HSEsol gives PdB (P4/nmm) a volume of 10.8 Å^3/atom.
AM05 gives K$_2$CaCdSb$_2$ (P$\bar{4}$m2) (uniaxially strained by +1.2% along [100]) a computed minimum direct band gap of 0.755 eV.
r2SCAN+rVV10 predicts that Mn$_2$PtPd (P4/mmm) (remark: not the ground state) has a magnetic moment of 2.29 μB/atom.
LDA gives V2W (I4/mmm) (on the lattice of Nb2W) a DOS within ~0.2 eV of E$_F$ of 1.430 states/eV per atom and an avg. Fermi velocity v$_F$ of 3.189 10⁵ m/s.
HSE06 gives MgPb$_2$SnS$_4$ (P2/m) (uniaxially strained by +2.4% along [100]) a volume of 24.1 Å^3/atom.
HSE06 predicts that Ni$_2$CuAl$_3$ (P2/m) has a volume of 12.2 Å^3/atom.
HSE12 gives CsNa4CuO2Se (P4/mmm) a volume of 23.4 Å^3/atom.
evGW0@r2SCAN gives Ba2BeN2 (I4/mmm) (+1.5% uniaxial strain along [100], other dimensions held) a computed minimum direct band gap of 1.781 eV.
HSE06 gives indium(II) oxide (I4/mmm) a computed band gap of 1.63 eV.
PET-MAD-S 1.6 (machine-learned potential) predicts that Au$_4$InSn$_3$ (Pmm2) has a formation energy from the elements of -0.16 eV atom⁻¹.
PBEsol predicts that Ga$_5$Si (P$\bar{6}$2m) has a DOS within ~0.2 eV of E$_F$ of 0.417 states/eV per atom, an unscreened plasma energy averaged over polarisation directions of 12.18 eV, an intraband plasma energy for polarisation parallel to the basal plane of 12.21 eV, a c-axis unscreened plasma energy of 12.11 eV, a (ρλ)_avg over directions of 5.183 10⁻¹⁶ Ω m² and an ab-plane ρ × λ of 5.182 10⁻¹⁶ Ω m².
PBEsol+SOC gives NdCoSi$_3$ (I4mm) a magnetic moment of 0.64 μB/atom.